Simulation summary

YNbO4 (yttrium niobate) (P2/c, #13), (010) in-plane biaxial strain of -2%; PBEsol; lattice constant a 4.988 Å; lattice constant b 5.499 Å; lattice constant c 5.175 Å; density 5.784 g/cm³; mean distance to the nearest neighbour 1.953 Å; shortest distance from Y to its first shell of neighbours 2.248 Å [experiment: unstrained YNbO4 (C2/c): density 5.52 g/cm³]
L12 PtPd3 (Pm-3m, #221), in the MnPd3 lattice; PBEsol; theoretical band gap 0.0 eV
bayerite (H3AlO3), (100) in-plane biaxial strain of -1%; PBE+D3(BJ); mean electron effective mass 0.43 electron masses
wurtzite SiGe; optB86b-vdW; energy relative to the Imm2 structure 27.48 meV/atom
WS2 (tungsten disulfide), two-dimensional crystal; PBEsol (remark: without LO-TO splitting); highest zone-center phonon frequency 438 cm⁻¹
In3GaSe3S, two-dimensional crystal, -0.75% in-plane biaxial strain; LDA (remark: doubtful); hole mass (harmonic mean over directions) 8.789 m_e
Mn6ZnPbC2 (P4/mmm), on the lattice of Mn6ZnGaC2; PBEsol; net magnetic moment 0.8 μB per atom
Au2BiAsO8 (C2), +2% uniaxial strain along [100]; PBE; volume 17 Å³ per atom
rock-salt silver chloride, (111) in-plane biaxial strain of +2.4%; GW (G₀W₀@PBE); theoretical band gap 2.2 eV [experiment: unstrained AgCl (Fm-3m): band gap 3.2 eV (298 K)]
ferroelectric lithium niobate; WC; bulk modulus 115 GPa [experiment: bulk modulus 114.9 GPa (trigonal, single crystal, 293 K, Hill average of single-crystal constants, adiabatic, resonance)]
MgCdGa2Al2O8 (Imm2, #44), +2% uniaxial strain parallel to [100]; CHGNet 0.3.0 (machine-learned potential); volume 11 Å³ per atom
AuSbSeTe (P3m1, #156), in the AgSbSeTe lattice; SevenNet-l3i5 (machine-learned potential); lowest optical phonon at the zone centre (negative if imaginary) 27.44 cm⁻¹
PbZrO2Se (P4/mmm, #123), at p = 5 GPa; LDA; volume 17 Å³ per atom
cubic mercury telluride (F-43m, #216); BLYP; theoretical band gap 0.0 eV [experiment: band gap 0.0 eV (zincblende, 298 K, zero-gap, direct)]
GaAlP2 (P-4m2, #115), uniaxial [001] strain of +1.5%, laterally clamped; PBEsol (remark: without LO-TO splitting); highest zone-center phonon frequency 423 cm⁻¹
B2NP (P3m1, #156); SevenNet-l3i5 (machine-learned potential) (remark: doubtful: it relaxed to a cell whose proportions differ from the given one's by over 8%); lowest optical phonon at the zone centre (negative if imaginary) 272.1 cm⁻¹